First-principles data

Compound  Case  Method  Remark  Binding energy (positive if bound) relative to interstitial H 5.8 Å into the amorphous InGaZn4O7, Fermi level at the VBM of amorphous InGaZn4O7 [eV]  H dissociation energy to interstitial H 5.8 Å into a-InGaZn4O7, EF at the CBM of a-InGaZn4O7 [eV]
Al on Zn's site with added H near the interface of amorphous HfO2 on amorphous InGaZn4O7  0.1 Å into the amorphous InGaZn4O7 from interface 1  HSE  one site in one model; not checked against measurements  0.47  0.47